[r2SCAN] K6Si2O7 in P2_1/c, N_O (site 3 of 4), 1 out of 14: cell spin magnetic moment = 1 μB, largest atomic spin magnetic moment = 0.522 μB
[r²SCAN+rVV10] BN in P-6m2, O_N (site 2 of 2), 1 out of 18: cell spin magnetic moment = 1 μB, largest atomic spin magnetic moment = 0.083 μB
[PBEsol] CaLaAlO4 in I4mm, neutral Vac_Ca, 35-atom supercell (remark: doubtful: the moment doesn't fit the electron count, so bands are partly filled on this k-mesh): cell spin magnetic moment = 1.112 μB, largest atomic spin magnetic moment = 0.132 μB
[PBEsol] Pb2HfZrO6 in R3m, neutral H_i, 30-atom supercell: cell spin magnetic moment = 1 μB
[PBEsol+U] rhombohedral BaTiO3, neutral Vac_Ba, 35-atom supercell (remark: doubtful): cell spin magnetic moment = 1.911 μB
[rev-vdW-DF2] CrOBr in Pmmn, neutral Vac_Br, 24-atom supercell: cell spin magnetic moment = 25 μB, largest atomic spin magnetic moment = 3.144 μB
[PBEsol] TaNbO5 in Pmm2, N_O (site 3 of 6), x_N = 10%: cell spin magnetic moment = 1 μB
[PBE+D3(BJ)] ordered WS0.25Se1.75 in P3m1, Bi_Se (site 2 of 7), 1 out of 21 (remark: doubtful: the moment doesn't fit the electron count, so bands are partly filled on this k-mesh): cell spin magnetic moment = 0.625 μB, largest atomic spin magnetic moment = 0.102 μB